{"compound": "free-standing (011) slab of polar orthorhombic (Pca21) HfO₂ with 10 cation layers", "system": "bulk polarization along c, pristine surfaces", "method": "PBEsol on r2SCAN+rVV10 geometries", "remark": "not checked against measurements; it may have no barrier to the lower form; only metastable", "vacuum level offset ΔE_vac (positive polar face minus negative polar face) [eV]": -2.65}
{"compound": "reaction of the F⁻ anion with GeCl₃–OGeH₃ (model compound for GeO₂) that cleaves the Ge–O linkage in water", "system": "microsolvated by 3 extra waters, 1 mol/L etchant, associative route, not the most favorable path found", "method": "ωB97M-V/C-PCM//B3LYP-D4", "remark": "this method missed its lab check", "effective activation Gibbs energy at 25 °C (maximum rise above the lowest preceding minimum, reactants included) [kJ/mol]": 49.7}
{"compound": "antipolar orthorhombic (Pbca) HfO2 with Ta on 12.5% of the cation sites and N on 6.25% of the anion sites", "system": "stress-free, one quasi-random Hf28Ta4O60N4 cell", "method": "HSE06 on r2SCAN+rVV10 geometries", "remark": "not checked against measurements", "calculated band gap E_g (counting any defect levels) [eV]": 4.27}
{"compound": "product complex of the gas-phase ligand exchange Co(tmeda)Cl2 + AlH3 → CoH(tmeda)Cl + AlH2Cl", "system": "quartet; tmeda: tetramethylethylenediamine", "method": "r2SCAN-D4//ωB97X-D3(BJ)", "remark": "not checked against measurements", "ΔH_298 with respect to the isolated reactants [kJ/mol]": -150.1}
{"compound": "Cl_Si defect 3.5 Å beneath the Ni-terminated (100) surface of δ-Ni₂Si", "system": "c > a > b cell setting", "method": "RPBE on rescaled rev-vdW-DF2 geometries", "remark": "the same calculation in rev-vdW-DF2 missed its lab check on pure metals; the clean slab may be magnetic; metastable, as a structure with a displaced host atom lies lower", "reaction energy for substituting Cl for Si, consuming HCl(g) and yielding ½ H₂(g) and Si(s) [eV]": 4.52}
{"compound": "amorphous In-Ga-Zn oxide (In:Ga:Zn = 10:1:1)", "system": "O atom (bonded to 3 In and 1 Zn at 2.09 to 2.21 Å), defect-free, quenched sample 1", "method": "r2SCAN meta-GGA", "remark": "such values missed their lab check; a learned potential made the glass", "electric quadrupole coupling constant C_Q of the O-17 nucleus [MHz]": 2.15, "electric field gradient asymmetry parameter": 0.45}
{"compound": "single Au adatom on a free-standing pristine 1T-PtSe₂ monolayer", "method": "rev-vdW-DF2 on r2SCAN+rVV10 geometries", "remark": "the same calculation in r2SCAN+rVV10 missed its lab check", "binding strength at the deepest site, measured from the isolated atom (positive if bound) [eV]": 1.39, "energy of the transition state for crossing the sheet, with the free atom as zero [eV]": 1.00}
{"compound": "(Al,Ge):HfO₂, tetragonal P42/nmc, 12.5% Al plus 6.25% Ge cation-site substitution with compensating vacancies on 3.12% of O sites", "system": "zero external stress, random alloy modelled by one Hf₂₆Al₄Ge₂O₆₂ SQS", "method": "r2SCAN+rVV10", "remark": "this method missed its lab check; the tetragonal cell is distorted, and is tetragonal only on average", "direction-averaged clamped-strain static permittivity": 22.4, "smallest principal component of the clamped static dielectric tensor": 18.3, "intermediate principal static dielectric constant at constant strain": 22.8, "maximum principal value of the clamped static dielectric tensor (constant strain)": 26.1}
{"compound": "quartz (silica)", "space_group": "No. 154", "system": "O self-interstitial paired with Hf substituting for Si, charge -1, spin 1/2, about C1 symmetry, nucleus: O with 1 Si at 1.79 Å, 1 Hf at 2.04 Å and 1 O at 2.05 Å, part of the defect and with the most spin", "method": "PBEsol on HSE06 geometries", "isotropic ¹⁷O hyperfine constant A_iso [MHz]": -17.3, "¹⁷O anisotropic HFCC A_aniso (A∥ = A_iso + 2A_aniso) [MHz]": -85.8, "¹⁷O quadrupole coupling constant [MHz]": -7.21, "net spin within the atom's Voronoi cell [electrons]": 0.533}
{"compound": "isolated neutral F–S atom pair", "system": "lowest electronic state found, head-on collision, vs. center-of-mass energy", "method": "scalar-relativistic Hartree-Fock", "remark": "not checked against measurements", "distance of closest approach r_0 at E = 1000 eV [Å]": 0.3435, "distance of closest approach r_0 at E = 3000 eV [Å]": 0.2105}
{"compound": "cubic diamond (carbon)", "system": "Cd at a substitutional site, 1 × 10^20 defects per cm^3, each with charge +1 and 3 unpaired electrons, no phonon scattering by free carriers", "method": "r2SCAN + T-matrix and Boltzmann transport", "remark": "this method missed its lab check on dopants that give free carriers; leaves out scattering by the defect's spin or reorientation", "lattice thermal conductivity at 300 K with defect scattering from the mass difference only [W m-1 K-1]": 533, "LTC at 300 K with the defect modelled solely by changes in interatomic force constants [W m-1 K-1]": 745}
{"compound": "gas-phase reaction NbBr5 → NbBr4 + Br", "method": "optB88-vdW//PBE0-D3(BJ)", "remark": "not checked against measurements", "reaction enthalpy Δ_rH at T = 298 K [kJ/mol]": 245.7}
{"compound": "La/Ta co-doped tetragonal ZrO₂ (P42/nmc) with 12.5% La and 12.5% Ta on the cation sites", "system": "zero external stress, random alloy modelled by one Zr₂₄La₄Ta₄O₆₄ SQS", "method": "DFT (PBEsol)", "remark": "the same calculation in r2SCAN+rVV10 missed its lab check; the tetragonal cell is distorted, and is tetragonal only on average", "direction-averaged clamped-strain static permittivity": 42.9, "smallest principal component of the clamped static dielectric tensor": 28.0, "intermediate principal static dielectric constant at constant strain": 48.5, "maximum principal value of the clamped static dielectric tensor (constant strain)": 52.3}
{"compound": "diamond cubic Si", "space_group": "Fd-3m", "system": "Mn on Si's site, net spin 2 μB at charge +1 and 3 μB at charge 0", "method": "r2SCAN meta-GGA", "remark": "may be a broken-symmetry spin state; such values missed their lab check", "full width at half maximum of the emission band at 0 K for electron capture at charge +1 [eV]": 0.03}
{"compound": "the aqueous cleavage of the Si-O bond of SiF3-OSO2OH (a cluster model of SiO2 in sulfuric acid) by OH⁻", "system": "3 further explicit waters, etchant at 1 mol/L, associative path", "method": "B3LYP-D4/C-PCM", "remark": "this method missed its lab check", "Gibbs free energy increase at 25 °C between the two points that define the ωB97M-V barrier [kJ/mol]": 21.1}
{"compound": "N_O defect in a-In-Zn-O (In/Zn = 1/5)", "system": "4-fold O site, pre-defect Zn–O distances 1.94/1.94/2.03/2.14 Å", "method": "r2SCAN meta-GGA", "remark": "a learned potential made the glass; not checked against measurements, and a related check on crystals missed; one site in one model; in a larger cell the conduction band may take its electrons", "(+1/-1) transition level above the valence band [eV]": 0.43}